[HSE06] a-In-Ga-Zn-O (In:Ga:Zn = 1:1:2) containing an H_i defect, number of atoms: 162, sample index: 1, Fermi level: CBM, reference: ½H₂ (remark: a learned potential made the glass; the activation energy is too high, to judge by measurements): combined formation (lowest) and long-range migration energy, E_f + Eb, in the +1 charge state = 0.25 eV
[HSE06 (relaxed in HSE06)] interstitial hydrogen in amorphous indium gallium oxide (In:Ga = 3:1), number of atoms: 180, sample index: 7, Fermi level: CBM, reference: ½H₂ (remark: a learned potential made the glass; the activation energy is too high, to judge by measurements): combined formation (lowest) and long-range migration energy, E_f + Eb, in the +1 charge state = 0.00 eV